DFT results

| crystal | system | theory | remark | result |
|---|---|---|---|---|
| GaN, layered hexagonal, buckling suppressed by constraint, cation-site dopants Ca (8.33%) and Zr (8.33%) | stress-free, one quasi-random Ga40Ca4Zr4N48 cell | r2SCAN+rVV10 | - | average effective coordination number of Ga 3.6; d_mean(Ga), bond length 1.966 angstrom; average effective coordination number of Ca 4.7; d_mean(Ca), bond length 2.264 angstrom; average effective coordination number of Zr 4.5; d_mean(Zr), bond length 2.110 angstrom |
| the reaction HCOOH* → HCOO* + H* on Mo(110) precovered with 10.7 F per nm² | 1.12 nm² cell | rev-vdW-DF2 | not checked against measurements; the layer rearranges into a higher form than its reference, and a lower one may exist; the layer has a lower arrangement that the search missed | reaction energy with each species adsorbed separately -1.03 eV |